At the PBEsol level, monoclinic SrCd2C3N6 (C2/m, #12) shows an atomic volume of 14.2 Å3/atom.
At the PET-MAD-S 1.6 (machine-learned potential) level, orthorhombic Ca2BiSb2 (Immm, #71) (-2.4% equibiaxial strain in (100)) shows an atomic volume of 29.6 Å3/atom.
According to HSE06, orthorhombic Ag2HgSiS2Te2 (Fmm2, #42) has an atomic volume of 27.5 Å3/atom.
According to r2SCAN+rVV10+SOC, trigonal TaNb3Ti2C3 (P3m1, #156) has an atomic volume of 13.6 Å3/atom.
According to r2SCAN+SOC, rhombohedral Cs3AuC4N4 (R3c, #161) has an atomic volume of 25.3 Å3/atom.
At the LAK level, cubic Ba2SrCa (F-43m, #216) shows an atomic volume of 58.4 Å3/atom.
At the PET-OMat-S+D3(BJ) (machine-learned potential) level, rhombohedral GeSi4C5 (R3m, #160) shows an atomic volume of 10.6 Å3/atom.
At the LDA level, Sn2Pb3Se2Te3 (R3m) (-2.4% uniaxial strain along [1-100]) shows an atomic volume of 29.1 Å3/atom.
According to PBEsol, triclinic Mo8CuAg (P-1, #2) has an atomic volume of 15.2 Å3/atom.
According to PBEsol, orthorhombic Nb3Pd (Cmmm, #65) has an atomic volume of 16.7 Å3/atom.
According to vdW-DF-cx, hexagonal Ti2VC (P63/mmc, #194) has an atomic volume of 13.0 Å3/atom.
At the MACE-MPA-0 (machine-learned potential) level, BePb2S3 (Immm) shows an atomic volume of 21.8 Å3/atom.